First-principles data

Al1 In2 N3 in P3m1, germanium substitutional on nitrogen (next to 4 In), 16.7% Ge doping by PBE (remark: doubtful) → net spin magnetic moment per cell 0.201 Bohr magnetons, maximum spin magnetic moment on a single atom 0.020 Bohr magnetons